DFT results

[r²SCAN] B2 TiOs, (110) surface (remark: on (110), with the saddle 0.63 eV below the gas): r²SCAN barrier height Eb for dissociative chemisorption of gaseous N2 = 0.00 eV